First-principles data

According to CHGNet 0.3.0 (machine-learned potential), the (110) surface of Rb2SiF6 in Fm-3m (5.9 Å film) has a surface energy of 0.16 J/m².
At the MACE-MPA-0 (machine-learned potential) level, the (100) face of GaBiO4 in Cmmm, No. 65 (9.9 Å thick) shows a surface energy of 1.07 J/m².
At the r2SCAN+SOC level, the (11-20) face of Ti4C2AsP in P-6m2, No. 187 (7.8 Å thick) shows a surface energy of 2.18 J/m².
At the PBEsol level, the (10-10) face of Pt8Ag in P-31m, No. 162 (8.3 Å thick) shows a surface energy of 2.37 J/m².
At the r2SCAN+D3(BJ)-ATM level, the (100) surface of HfTi4MoN6 in C2/m (9.1 Å film) shows a surface energy of 2.91 J/m².
According to HSE06, the (110) face of MoRh3Al2 in P4/mmm, No. 123 (6.1 Å thick) (remark: doubtful: it includes the strain energy of another functional's geometry) has a surface energy of 2.46 J/m².
According to PBEsol, the (11-20) face of Ga3AlP3Sb in R3m, No. 160 (7.9 Å thick) has a surface energy of 0.68 J/m².
At the r²SCAN level, the (100) face of ZrMoSi in Pnma, No. 62 (10.4 Å thick) shows a surface energy of 3.02 J/m².
According to HSE06, the (001) face of LaAsP in P21/c, No. 14 (10.1 Å thick) (remark: doubtful: it includes the strain energy of another functional's geometry) has a surface energy of 1.03 J/m².
According to PBEsol, the (110) surface of HfNbMnCo in F-43m (4.3 Å film) has a surface energy of 2.20 J/m².
According to PET-OMat-S (machine-learned potential), the (010) face of LaIrIn2 in Cmcm, No. 63 (5.1 Å thick) has a surface energy of 0.74 J/m².
At the HSE06 level, the (11-20) face of CrV2MoN4 in P3m1, No. 156 (6.8 Å thick) (remark: doubtful: it includes the strain energy of another functional's geometry) shows a surface energy of 2.91 J/m².